Calculated properties

tetragonal CdNaPTe$_{4}$ in I-4; DFT (LDA); calculated smallest direct gap 1.084 eV